{"formula": "interstitial Si near the interface of SiO2 on Si(001) (model 3)", "case": "1.0 Å into the amorphous SiO2 from interface 1, bonded to 3 O at charge +2, bonded to 1 H + 3 Si at charge 0", "xc": "DFT-HSE06", "remark": "one site in one model; one charge is only metastable; includes a wider rearrangement of the stack; the defect moves or rebonds away from this site; this method missed its lab check; includes rebonding", "vertical (Franck–Condon) transition level from charge state +1 to 0, above EV of Si [eV]": 0.89, "relaxation energy after the vertical transition from charge +1 to 0 [eV]": 2.15, "ΔQ (+1/0) [amu^½ Å]": 15.4}